SrAu2S2 (space group I4_1/amd) by r2SCAN+rVV10 → heat of formation -1.02 eV atom⁻¹
YPd4Cu6Au2 (space group Immm), (001) facet by r2SCAN meta-GGA → surface energy σ 1.38 J m-2
K2S2O7 (space group C2/c) by r2SCAN meta-GGA → calculated Eg^dir 6.32 eV
CsMgSc23Hf6Se32S16 (space group P2/m) by r2SCAN+rVV10 → net magnetic moment μ 0.00 μB per atom
TiSi2(BH4)4F8 (space group F-43m) by HSE06 hybrid DFT → calculated Eg^dir 5.40 eV
PrNi2As2 (space group P4/nmm), (112) facet by RPBE → non-dissociative CO2 adsorption energy with the RPBE functional -0.58 eV
KYTe2 (space group R-3m) by r2SCAN+rVV10 → G-modulus 20 GPa, Young's modulus of elasticity 51 GPa
Ti3TaC3N (space group Pm-3m) by r2SCAN meta-GGA → density 7.59 g cm⁻³, energy above the lowest-energy combination of other phases 0 meV atom⁻¹, crystal binding energy relative to isolated atoms 7.41 eV atom⁻¹, total DOS at the Fermi energy 0.30 per eV per atom
Zn5O4F2 (space group Pmn21) by r2SCAN meta-GGA (remark: no self-trapped carrier was found) → energy gain upon hole self-trapping 0.00 eV
Y2HfTa2Ge4 (space group P21/c) by r2SCAN meta-GGA → mean atomic volume 19.2 Å^3/atom
NaThIr3Si3 (space group P4/nmm) by r2SCAN+rVV10 → G-modulus 57 GPa, Young's modulus of elasticity 145 GPa
La2Ti3O9 (space group P-3c1), (10-10) facet by r2SCAN meta-GGA → surface energy σ 1.07 J m-2
Li5Te2Br (space group Imm2), V_Br^{0} by r2SCAN meta-GGA → change in total supercell magnetisation on introducing a vacancy 1 μ_B
Mg10Ni3O16 (space group Pmmn) by HSE06 hybrid DFT → heat of formation -2.20 eV atom⁻¹
Zr7O13(TeO3) (space group P1) by r2SCAN meta-GGA → density 6.08 g cm⁻³, crystal binding energy relative to isolated atoms 7.01 eV atom⁻¹
Ba2Sc2GeO3 (space group P4/nmm) by r2SCAN meta-GGA → mean atomic volume 20.0 Å^3/atom
RbScF4 (space group Pmmn) by r2SCAN meta-GGA → net magnetic moment μ 0.00 μB per atom
CaAlGeN3 (space group Cc) by HSE06 hybrid DFT → calculated Eg^dir 4.12 eV
HfTi3O8 (space group P2_1), (101) facet by r2SCAN meta-GGA → surface energy σ 1.09 J m-2
Ru2AlSi (space group P4/mmm) by r2SCAN meta-GGA → heat of formation -0.76 eV atom⁻¹
Cd2ZnBeTe4 (space group Pc), (010) surface by DFT (PBEsol) → ionization potential 5.24 eV
AgCd2GaO4 (space group I-42m) by HSE06 hybrid DFT → calculated band gap 1.08 eV
Zn3SeO4F4 (space group P2/m) by r2SCAN+rVV10 → heat of formation -1.73 eV atom⁻¹
NaH2S3 (space group P1) by r2SCAN+rVV10 → heat of formation -0.42 eV atom⁻¹